DFT results

GeSbTe3 [R3m, rhombohedral], -2.4% uniaxial deformation along [1-100] / r2SCAN+rVV10 / minimum optical phonon frequency ω_min at the Γ point (imaginary modes negative) 40.07 cm⁻¹
NbMoCo2 [Cmmm, orthorhombic] / r²SCAN / electron-phonon coupling constant λ 0.668 / average distance an electron travels between collisions at 300 K 4.818 nm
FrGaO2 [I-42d, tetragonal], -3.6% biaxial strain parallel to (001) / r2SCAN+D3(BJ)-ATM / calculated Eg 3.7 eV
Pd2CuSn4 [R-3m, rhombohedral], +0.8% biaxial strain parallel to (10-10) / HSE12 / mean atomic volume 21 A^3/atom